* Al2CoO4 spinel, +1.2% (001) biaxial strain: rigid-ion Morse (force field) average volume per atom 9.4 Å³ per atom